{"compound": "methylated amorphous SiO2 (a model of SiOCH), with 2.8 Si-CH3 and 1.4 OH per nm², carrying the product of O-H* + Ru(C6H6)(chd) → O-Ru(C6H6)(chd·H)*", "system": "reaction Ru(C6H6)(chd·H)* + H2 → RuH(C6H6)(chd·H)* + H* (with that H on an atom that held the fragment), 1.45 nm² cell", "method": "HSE06-D3(BJ)//r2SCAN+rVV10", "remark": "not checked against measurements; a lower path may exist; one patch of a glass that a learned potential made; the slab may have a lower form", "activation barrier (from the adsorbed state) [eV]": 1.29, "transition-state energy (relative to the separated reactants) [eV]": 1.20}
{"compound": "Si(100) 2×1 with both atoms of every dimer bearing one H", "system": "etch step (*Si)2(*SiH)GeF + HF(g) + H2O(g) → (*Si)(*SiH)GeF2 + *SiH + H2O(g) (HF breaking the Ge-Si back bond, with H2O as the proton's relay; Ge in place of the reacting Si atom), 1.18 nm² cell", "method": "r2SCAN+rVV10", "remark": "this method missed its lab check on barriers", "activation barrier (from the adsorbed state) [eV]": 1.81, "transition-state energy (relative to the separated reactants) [eV]": 0.75, "reverse barrier (from the adsorbed products) [eV]": 1.29}
{"compound": "bare (100)-oriented MgO substrate", "system": "etch step *OH + *OH → *O + H2O(g) (H2O forming from OH and a neighbouring OH; once the site has reacted with 2 HCl), 1.41 nm² cell", "method": "r2SCAN+rVV10", "remark": "not checked against measurements; a higher saddle may lie on the way; the initial surface may have a lower form; the saddle covers only a later part of the step", "activation barrier [eV]": 2.18}
{"compound": "clean germanium (100) surface with buckled Ge-Ge dimers and p(2×2) periodicity", "system": "etch step (*Ge)2(*GeBr)GeBr → (*Ge)2GeBr2 + *Ge (Br moving from its neighbour; once the site has reacted with 1 Br2), 1.28 nm² cell", "method": "r2SCAN+rVV10", "remark": "this method missed its lab check on barriers; other bonds change too; the saddle covers only part of the step; the saddle may be that of another motion", "activation barrier [eV]": 0.88}
{"compound": "clean a-Al₂O₃ surface", "system": "reaction SiMe3(NMe2) → SiC4H12N* + CH3* (SiMe3(NMe2) = (dimethylamino)trimethylsilane), 1.11 nm² cell", "method": "ωB97M-V//r2SCAN+rVV10", "remark": "r2SCAN+rVV10 missed its lab check on barriers; one patch of a glass that a learned potential made", "activation barrier (from the adsorbed state) [eV]": 0.98, "transition-state energy (relative to the separated reactants) [eV]": -1.01}
{"compound": "Pt(111), with a quarter layer of O in fcc hollows (2×2)", "system": "reaction RuCp2 → Ru(C5H5)* + C5H5* (dissociative adsorption), 1.07 nm² cell", "method": "rev-vdW-DF2//r2SCAN+rVV10", "remark": "r2SCAN+rVV10 missed its lab check on barriers; a lower path may exist; its electronic state is in doubt", "activation barrier (from the adsorbed state) [eV]": 0.67, "transition-state energy (relative to the separated reactants) [eV]": -0.05, "reverse barrier [eV]": 0.46, "overall barrier (largest rise from any state to a later one) [eV]": 0.67}
{"compound": "bare (10-10)-oriented wurtzite ZnO substrate", "system": "reaction Hf(NMe2)4 → Hf(NMe2)3* + NMe2* (dissociative adsorption), 1.34 nm² cell", "method": "r2SCAN+rVV10", "remark": "this method missed its lab check on barriers; a higher saddle may lie on the way; crowded by its periodic images; the saddle covers only a later part of the step", "activation barrier (from the adsorbed state) [eV]": 0.21, "transition-state energy (relative to the separated reactants) [eV]": -3.79, "reverse barrier [eV]": 0.10}
{"compound": "H-covered 4H-SiC(0001) with bilayer steps, apart from the reacting sites", "system": "reaction C2H5* → H* + C2H4(g) (β-hydride elimination; the group's β H atom goes to the C atom that bore the alkyl) at two neighbouring atoms of a step's edge (C-C2H5 and C-H), 2.62 nm² cell", "method": "rev-vdW-DF2//r2SCAN+rVV10", "remark": "not checked against measurements; a lower path may exist", "activation barrier [eV]": 3.35, "reverse barrier (from the adsorbed products) [eV]": 3.10}
{"compound": "amorphous LaAlO3", "system": "reaction La-O + H2O → La-OH + H-O of one molecule with one La-O bond, at the bond with the lowest transition state found", "method": "r2SCAN+rVV10", "remark": "barely checked against measurements; a learned potential made the glass; probably about 0.2 eV too low, to judge by coupled cluster on molecules; the search is unsure in glasses with a metal; the molecule may have easier ways to react; the attacked bond doesn't fully break", "activation barrier (from the molecule's lowest state beside the bond) [eV]": 0.04}
{"compound": "otherwise hydrogen-covered silicon (001)-(2×1) surface", "system": "reaction SiH3CH3(g) → SiH3* + CH3* (dissociative adsorption) at neighbouring atoms of two dimers in one row (bare Ge and bare Ge), 2.36 nm² cell", "method": "r2SCAN+rVV10", "remark": "this method missed its lab check on barriers", "activation barrier (from the adsorbed state) [eV]": 1.16, "transition-state energy (relative to the separated reactants) [eV]": 0.75, "reverse barrier [eV]": 2.64, "overall barrier (largest rise from any state to a later one) [eV]": 1.16}
{"compound": "Cl-terminated monoclinic HfO₂(-111) (2.3 terminal and 6.9 bridging Cl nm⁻²)", "system": "reaction Cl* + SiMe3(NMe2) → NMe2* + SiMe3Cl (SiMe3(NMe2) = (dimethylamino)trimethylsilane), 1.31 nm² cell", "method": "HSE06-D3(BJ)//r2SCAN+rVV10", "remark": "r2SCAN+rVV10 missed its lab check on barriers; includes the strain of a crowded layer", "activation barrier (from the adsorbed state) [eV]": 3.10, "transition-state energy (relative to the separated reactants) [eV]": 2.46}
{"compound": "β-Si₃N₄ (0001) slab with 6.0 surface NH₂ and 6.0 surface NH per square nanometer", "system": "etch step (*N)Si(OH)3 + HF(g) → *NH + SiF(OH)3(g) (HF breaking the last Si-N back bond; once the site has reacted with 2 H2O), 1.50 nm² cell", "method": "HSE06-D3(BJ)//r2SCAN+rVV10", "remark": "r2SCAN+rVV10 missed its lab check on barriers; a higher saddle may lie on the way; a lower path may exist", "activation barrier (from the adsorbed state) [eV]": 1.40, "transition-state energy (relative to the separated reactants) [eV]": 0.56, "reverse barrier (from the adsorbed products) [eV]": 2.26}